compound, symmetry, system, functional, energy required to interchange two atoms on nearby lattice sites [eV]
V5Mo4Mn, P4/mmm, "Mo and V on each other's sites, charge: 0", r2SCAN, 0.14
ordered W0.75Mo0.25, P4/mmm, "(Mo_W + W_Mo) defect complex, charge: 0", r2SCAN, 0.00